At the PBEsol level, Ta2Nb2FePt [Cmme, No. 67] (superlattice, 1/1 stacking) shows a ΔEf of -0.29 eV/atom.
At the HSE06 level, Mg3ZnSe2Te2 [Pmm2] shows a ΔEf of -1.08 eV/atom.